First-principles data

orthorhombic Ga2AlInP4 [Pmm2, #25]; TM; energy of mixing from InGa3P4 and InAl3P4 in the Pmm2 structure 2.219 meV/atom